crystal  space group  system  theory  remark  common logarithm of the permeability coefficient in atoms per metre per second at 100 °C  common logarithm of the permeability coefficient in atoms per metre per second at 400 °C  common logarithm of the permeability coefficient in atoms per metre per second at 800 °C
WN  Pm-3m  Br migration by the interstitial mechanism, at rest Br takes a site of N and pushes that atom out, under 1 bar of Br2, as if the solution stayed dilute and no compound formed  RPBE + harmonic transition-state theory on rescaled r2SCAN geometries and vibrations  not checked against measurements; the lowest interstitial has a host atom off its site, which may take a high barrier to reach; in the undisturbed crystal it would dissolve less, bind to vacancies much more strongly and perhaps move faster; the small cell strains the interstitial, raising its energy; one saddle of the network is mostly a move of host atoms, with an assumed prefactor; a lower path may have been missed  -121.6  -60.0  -31.4